Simulation summary

Experimentally, ZnSO4 (zincosite) has a refractive index of 1.669 (at 589 nm). r2SCAN shifted to the HSE06 gap gives ZnSO4 (F-43m) a refractive index in the long-wavelength limit of 1.41, an electronic part of the relative permittivity (εel) of 2.00, a n(589 nm) of 1.42, a νd of 71, a lowest photon energy with direct absorption coefficient α_dir ≥ 1 μm⁻¹ of 7.17 eV and a calculated energy difference ΔE (absorption onset minus band gap) of 0.67 eV.
r2SCAN shifted to the HSE06 gap gives Ge₇Si₉ (Pm) a refractive index in the long-wavelength limit of 3.50, an electronic part of the relative permittivity (εel) of 12.3, a n(589 nm) of 4.11, a long-wavelength birefringence of 0.018, a Δn at 589 nm of 0.046 and a lowest photon energy with direct absorption coefficient α_dir ≥ 1 μm⁻¹ of 2.42 eV.
r2SCAN+rVV10 shifted to the HSE06 gap gives Rb₂MgSnS₄ (I4̄) a refractive index in the long-wavelength limit of 2.02, an electronic part of the relative permittivity (εel) of 4.10, a n(589 nm) of 2.11, a long-wavelength birefringence of 0.100, a Δn at 589 nm of 0.110 and a νd of 16.
r2SCAN+U shifted to the HSE06 gap predicts that CaMnTeO6 (P312) has a refractive index in the long-wavelength limit of 2.01, an electronic part of the relative permittivity (εel) of 4.03, a n(589 nm) of 2.07, a long-wavelength birefringence of 0.151, a Δn at 589 nm of 0.175 and a νd of 23.
r2SCAN+rVV10 shifted to the HSE06 gap gives C₉H₁₈CoN₃OS₂ (P1̄) a refractive index in the long-wavelength limit of 1.89, an electronic part of the relative permittivity (εel) of 3.57, a n(589 nm) of 1.98, a long-wavelength birefringence of 0.171, a Δn at 589 nm of 0.272 and a lowest photon energy with direct absorption coefficient α_dir ≥ 1 μm⁻¹ of 2.88 eV.
r2SCAN+rVV10 shifted to the HSE06 gap gives NaPbIn2Br6 (R3) a refractive index in the long-wavelength limit of 2.60, an electronic part of the relative permittivity (εel) of 6.76, a n(589 nm) of 2.02, a long-wavelength birefringence of 0.429, a Δn at 589 nm of 0.183 and a lowest photon energy with direct absorption coefficient α_dir ≥ 1 μm⁻¹ of 0.78 eV.
r2SCAN+U shifted to the HSE06 gap gives WSb₃(PO₄)₆ (R3) a refractive index in the long-wavelength limit of 1.88, an electronic part of the relative permittivity (εel) of 3.54, a n(589 nm) of 1.72, a long-wavelength birefringence of 0.018, a Δn at 589 nm of 0.045 and a lowest photon energy with direct absorption coefficient α_dir ≥ 1 μm⁻¹ of 1.63 eV.
r2SCAN+rVV10 shifted to the HSE06 gap predicts that C12H16N6O20Zn (P-1) has a refractive index in the long-wavelength limit of 1.89, an electronic part of the relative permittivity (εel) of 3.59, a n(589 nm) of 2.05, a long-wavelength birefringence of 0.615, a Δn at 589 nm of 0.801 and a νd of 4.6.